Within r2SCAN, the (011) face of AgBiS4Zr (Imma, orthorhombic) (terminated by a half layer of Bi, with Ag beneath) is found to have a perpendicular relaxation of the outermost bismuth atoms away from the slab's central plane of -0.27 Å. The (013) face of BaGa4Sr2 (Immm, orthorhombic) (Sr-terminated, with Ga beneath) was studied in r2SCAN, where its perpendicular relaxation of the outermost strontium atoms away from the slab's central plane equals -0.27 Å. The (001) face of wolframite-type MgMoO4 (O-terminated, with O beneath) was studied in r2SCAN, where its perpendicular relaxation of the outermost oxygen atoms away from the slab's central plane equals -0.22 Å. The (041) face of NiSe5Ta2 (Cmcm, orthorhombic) (terminated by Se (out of 3 Se), with Se, a half layer of Ta, Ni, Se, Ta, 3 Se, 2 Se (out of 3 Se) and Se beneath) was studied in r2SCAN+rVV10, where its perpendicular relaxation of the outermost selenium atoms away from the slab's central plane equals -0.28 Å. The (110) face of SSc2Si (Cmcm, orthorhombic) (Sc-terminated, with S, Sc and Si beneath) was studied in r2SCAN, where its perpendicular relaxation of the outermost scandium atoms away from the slab's central plane equals -0.11 Å. Within r2SCAN, the (001) face of Ba2Ge (Pnma, orthorhombic) (Ba-terminated, with Ge beneath) is found to have a perpendicular relaxation of the outermost barium atoms away from the slab's central plane of -0.02 Å. Within r2SCAN, the (101) face of GePtSc (Pnma, orthorhombic) (Sc2PtGe-terminated, with Pt beneath) is found to have a perpendicular relaxation of the outermost platinum atoms away from the slab's central plane of -0.38 Å and a perpendicular relaxation of the outermost germanium atoms away from the slab's central plane of 0.02 Å. Within r2SCAN, the (10-11) surface of WRu3 (P63/mmc) (ending in WRu over 2 Ru) is found to have a perpendicular relaxation of the outermost ruthenium atoms away from the slab's central plane of -0.17 Å and a perpendicular relaxation of the outermost tungsten atoms away from the slab's central plane of -0.26 Å. The (01-1) surface of BiZrO4 (P-1) (ending in O over O and O) was studied in r2SCAN, where its perpendicular relaxation of the outermost oxygen atoms away from the slab's central plane equals -0.69 Å. The (001) surface of Cu2CdSiTe2S2 (C2) (ending in half a plane of Cd over Te) was studied in r2SCAN, where its perpendicular relaxation of the outermost cadmium atoms away from the slab's central plane equals -0.98 Å. Within r2SCAN+rVV10, the (11-20) surface of wurtzite InP (P63mc) (ending in InP over InP) is found to have a perpendicular relaxation of the outermost indium atoms away from the slab's central plane of -0.45 Å and a perpendicular relaxation of the outermost phosphorus atoms away from the slab's central plane of 0.20 Å. Within r2SCAN+U, the (10-1) face of piemontite (Al2Ca2HMnO13Si3) (terminated by a half layer of Al, with O beneath) is found to have a perpendicular relaxation of the outermost aluminum atoms away from the slab's central plane of -1.45 Å. The (010) face of Ag2O3 (Fdd2, orthorhombic) (O-terminated, with Ag beneath) was studied in r2SCAN, where its perpendicular relaxation of the outermost oxygen atoms away from the slab's central plane equals -0.07 Å. Within r2SCAN+rVV10, the (110) face of rock-salt BiSc (Fm-3m, cubic) (terminated by a half layer of BiSc, with BiSc beneath) is found to have a perpendicular relaxation of the outermost scandium atoms away from the slab's central plane of -0.35 Å and a perpendicular relaxation of the outermost bismuth atoms away from the slab's central plane of 0.12 Å. Within r2SCAN+rVV10, the (10-14) face of As2GeSe4 (R-3m, rhombohedral) (terminated by a half layer of Ge, with Se beneath) is found to have a perpendicular relaxation of the outermost germanium atoms away from the slab's central plane of -0.11 Å. Within r2SCAN+rVV10, the (130) face of AuBaLaTe3 (Cmcm, orthorhombic) (Au-terminated, with BaTe beneath) is found to have a perpendicular relaxation of the outermost gold atoms away from the slab's central plane of -0.62 Å. Within r2SCAN, the (0001) face of GaO3Rh (R-3, rhombohedral) (Ga-terminated, with 3 O beneath) is found to have a perpendicular relaxation of the outermost gallium atoms away from the slab's central plane of -0.72 Å. The (213) face of PS4Tb (I41/acd, tetragonal) (terminated by S (out of PS), with 2 S (out of Tb2S2), S, 2 S, 2 Tb (out of Tb2S2), P (out of PS) and P3S3 beneath) was studied in r2SCAN, where its perpendicular relaxation of the outermost sulfur atoms away from the slab's central plane equals -0.42 Å. The (010) face of Fe11O12 (P-1, triclinic) (O-terminated, with Fe4O3 beneath) was studied in r2SCAN+U, where its perpendicular relaxation of the outermost oxygen atoms away from the slab's central plane equals 0.08 Å. Within r2SCAN+rVV10, the (0001) face of MnO8Pt3 (R-3m, rhombohedral) (terminated by 4 O, with MnPt3 beneath) is found to have a perpendicular relaxation of the outermost oxygen atoms away from the slab's central plane of 0.01 Å. Within r2SCAN, the (10-17) surface of NaNbN2 (R-3m) (ending in half a plane of Na over N) is found to have a perpendicular relaxation of the outermost sodium atoms away from the slab's central plane of 0.22 Å. Within r2SCAN+U, the (010) surface of CaVO3 (P-1) (ending in O over VO) is found to have a perpendicular relaxation of the outermost oxygen atoms away from the slab's central plane of 0.30 Å. The (100) face of cubic Laves phase Ir2La (terminated by a half layer of Ir, with La beneath) was studied in r2SCAN, where its perpendicular relaxation of the outermost iridium atoms away from the slab's central plane equals -0.27 Å. Within r2SCAN+rVV10, the (010) face of AlBa2S4 (P-1, triclinic) (Ba-terminated, with Ba and 3 S beneath) is found to have a perpendicular relaxation of the outermost barium atoms away from the slab's central plane of -0.44 Å.